Simulation summary

At the LAK on r2SCAN geometries level, a Ga atom (bonded to 4 O; 3.27 Å from the defect) at an O vacancy (charge +2; the missing O was bonded to 3 Ga; nearest metals Ga at 2.1 Å, Ga at 2.2 Å, Ga at 3.0 Å, Ga at 3.1 Å and Ga at 3.3 Å) in amorphous Ga2O3 (remark: such values missed their lab check; a learned potential made the glass) shows a quadrupole interaction constant C_Q of the ⁷¹Ga nucleus of 16.9 MHz.

According to BEEF-vdW on rev-vdW-DF2 geometries, an ordered monolayer of the phosphonic acid C11H23O3P (R-PO(OH)2 → RPO3H* + H*, R = undec-10-enyl, H* on a surface anion) on pristine m-ZrO2(-111) (2.25 molecules per square nanometre, with 1 in the computational cell) (remark: not checked against measurements; protons moved, so the layer isn't quite the equation's product) has a grafting energy per molecule from the vapour onto the ungrafted surface (favourable when negative) of -3.38 eV.

According to binary-encounter-Bethe (BEB) theory on Hartree-Fock orbitals with an ωB97M-V threshold, gaseous Fe(CO)4(N2) (name: tetracarbonyl(dinitrogen)iron) (remark: not checked against measurements; its ionization threshold is unsure) has a total electron ionization (EI) cross-section maximum of 15.7 Å² and an incident electron energy at maximum ionization cross section of 104 eV.

According to r2SCAN on r2SCAN+rVV10 geometries, a surface Hf atom (bonded to 4 F and 4 O; 2.2 Å below the adsorbate-free surface's top heavy atom) beside intact adsorbed NH3 on fluorinated m-HfO2(-111) at a coverage of 18.3 F atoms nm⁻² (at a coverage of 0.76/nm²) (remark: the surface is metastable, as it has a lower form; a bond of the surface opens) has a net Bader charge of the hafnium atom in the ground state of 2.74 e and a Bader charge on core-ionised Hf, counting the hole's positive charge of 2.93 e.

At the RPBE on r2SCAN+rVV10 geometries level, a shorted capacitor of polar (Pca21) HfO2 (001) between N-ended TiN(111) electrodes (8 cation planes thick, rock-salt TiN strained to fit the film, abrupt single-domain model, polarization counted from cubic fluorite) (remark: the same calculation in HSE06 missed its lab check; an electrode reconstructed) shows an EC − EF at the interface that the polarisation points away from of 2.70 eV, an EC − EF at the interface that the polarisation points towards of 4.53 eV, a hole Schottky barrier height with polarization pointing away from the interface of 1.97 eV and a hole injection barrier at the electrode to which the polarization points of 0.14 eV.

At the rev-vdW-DF2 level, CHCNH2 adsorbed on Al/Cu-terminated θ-CuAl2(101) (remark: this method missed its lab check on binding energies) shows a G_ads (harmonic), 10 Pa, 200 °C of -1.13 eV, a G_ads (harmonic), 10 Pa, 300 °C of -0.85 eV and a G_ads (harmonic), 10 Pa, 400 °C of -0.57 eV.

According to r2SCAN+rVV10, a loss peak (mostly the antisymmetric C-H stretch of CH3 bonded to Si) in the infrared difference spectrum (after less before, reacting groups only, field normal to the surface, 20 cm-1 line width) of the step Cl* + SiMe3* → SiMe3Cl (earlier: SiMe3Cl dissociates at its bond to Cl) on adsorbate-free Ir(111) (in-plane cell area of 1.0 nm²) (remark: such values missed their lab check in r2SCAN+rVV10; the product may have lower forms) has a harmonic vibrational frequency of 3062 1/cm.

At the PBEsol on r2SCAN geometries level, Fe migration by the vacancy mechanism in MoN (space group Pnma) (on Mo's site, paired with a vacancy of Mo, axes b < c < a, rich limits set by the pure elements or spontaneous vacancies, ignoring other compounds) (remark: the same calculation in r2SCAN missed its lab check; the perfect host can distort, which makes this less sure; diffusion in real samples may be far faster) shows a Mo-rich activation energy for diffusion via equilibrium vacancies of 3.51 eV and a N-rich activation energy for diffusion via equilibrium vacancies of 2.44 eV.